[HSE06 hybrid DFT] Na4P4O12·4H2O (P-1): calculated bandgap energy = 7.22 eV
[r²SCAN+rVV10] NaZn2GaSe4 (I-4, #82): atomic volume = 24.3 A^3/atom
[HSE06 hybrid DFT] NiVO4 (C2/m, #12): calculated bandgap energy = 0.98 eV
[r2SCAN meta-GGA] Li3Co2Ga3 (P-62m, #189): mass per unit volume = 5.33 g/cc, E_coh per atom = 3.04 eV atom⁻¹